Simulation summary

At the r2SCAN with HSE06 band edges level, platinum/amorphous hafnium silicate (remark: a learned potential made the glass; doubtful) shows a barrier height Φ_Bp of 3.46 eV.